Sr4Ni4Sn2SiGe5 (Cm, monoclinic) by HSEsol (remark: doubtful: it includes the strain energy of another functional's geometry) → alloy formation enthalpy from the Cm parent compounds Sr2Ni2SnSi3 and Sr2Ni2SnGe3 6.289 meV per atom